Calculations on HCO adsorbed on the N-terminated (10-11) surface of ε-TaN with rev-vdW-DF2 yield a minimum bond length from adsorbed-species carbon to surface tantalum of 2.20 Å, a minimum bond length from adsorbed-species oxygen to surface tantalum of 2.07 Å, an intramolecular C–H bond length of the adsorbed species of 1.10 Å and an intramolecular C–O bond length of the adsorbed species of 1.41 Å.